crystal & symmetry & case & functional & remark & result \\
\hline
fluorite-type CoSi$_{2}$ & Fm$\bar{3}$m & Mn on the Co site & r2SCAN & not checked against measurements & relaxation volume 4.6 Å^3; solute local moment 1.8 μB; total magnetization change on defect formation 2.1 μB; strain derivative of the formation energy under tensile biaxial strain in the (001) plane -45 meV/%; formation energy change per unit tensile strain under [100] uniaxial stress -14 meV/% \\
monoclinic Ga$_{2}$O$_{3}$ & - & H–H defect pair ($\mathrm{H_{i}}$–$\mathrm{H_{i}}$), most favourable atomic arrangement for each defect charge & DD-r²SCAN & the pair may not be bound; not checked against measurements & relaxation volume in charge state +2 with the Fermi level at the valence band maximum 5.8 Å^3; defect relaxation volume in charge state +2 at E$_{F}$ = E$_{CBM}$ 20.1 Å^3; ∂E^f/∂ε$_{biax}$, (001) plane, tensile ε > 0, q = +2, E$_{F}$ = VBM -56 meV/%; dE^f/dε under [100] uniaxial tension, charge state +2, E$_{F}$ = E$_{V}$ -29 meV/% \\
L12 ScAl$_{3}$ & - & Si on the Sc site & RPBE & not checked against measurements & relaxation volume -0.4 Å^3; strain derivative of the formation energy under tensile biaxial strain in the (001) plane 3 meV/%; formation energy change per unit tensile strain under [100] uniaxial stress 1 meV/% \\
ZnO & - & H–N defect pair ($\mathrm{H_{i}}$–$\mathrm{N_{O}}$), most favourable atomic arrangement for each defect charge & HSE06 & not checked against measurements & relaxation volume in charge state +1 with the Fermi level at the valence band maximum 9.2 Å^3; defect relaxation volume in charge state +1 at E$_{F}$ = E$_{CBM}$ 11.8 Å^3; ∂E^f/∂ε$_{biax}$, (001) plane, tensile ε > 0, q = +1, E$_{F}$ = VBM -104 meV/%; lowest slope of formation energy vs. tensile strain among defect orientations, uniaxial stress along [100], charge +1, Fermi level at the valence band maximum -43 meV/%; formation energy change per unit tensile strain under [100] uniaxial stress, highest value over orientations, q = +1, E$_{F}$ at the valence band maximum -23 meV/% \\